* CH₂CH₂C(O)CHCCCH/Ir(100): optB88-vdW//rev-vdW-DF2 (remark: the same calculation in rev-vdW-DF2 missed its lab check) formation energy referenced to gas-phase CH₄, H₂O and H₂ 6.38 eV
* SiH₃SiHSiH₃ adsorbed on the CO-precovered Si-terminated Mo₃Si(110) surface (3.0 CO/nm²), 1.35 nm² cell: r2SCAN+rVV10//rev-vdW-DF2 (remark: the same calculation in rev-vdW-DF2 missed its lab check on clean surfaces; an adsorbate has partly split) formation energy relative to SiH₄(g) and H₂(g) -2.23 eV, E_ads − E_ads(clean surface), positive if weaker -0.01 eV
* carbon at an interstitial site near the interface of nitrided SiO₂ with the polar basal faces of 4H-SiC, 1.8 Å into the amorphous SiO2 from interface 1, the Si face, (0001), of 4H-SiC against nitrided SiO2, bonded to 1 C + 1 H at charge +2, bonded to 1 C + 2 Si at charge -2, Fermi level at the VBM of 4H-SiC, against graphite: r2SCAN (remark: one site in one model; its rebonding leaves an atom further out short of a bond; the defect moves or rebonds away from this site; not converged with the cell's size; not checked against measurements) formation energy of the defect with charge q = +2 -0.29 eV
* Al(N(CH3)2)(Me-amd) adsorbed on Al/Cu-terminated η2-CuAl(001) (axes b < c < a), Me-amd: N,N'-dimethylacetamidinate: rev-vdW-DF2 (remark: this method missed its lab check) formation energy referenced to solid Al and gas-phase CH₄, NH₃ and H₂ 3.00 eV
* HCO/Rh(100): optB88-vdW//rev-vdW-DF2 (remark: the same calculation in rev-vdW-DF2 missed its lab check) formation energy referenced to gas-phase CH₄, H₂O and H₂ 0.74 eV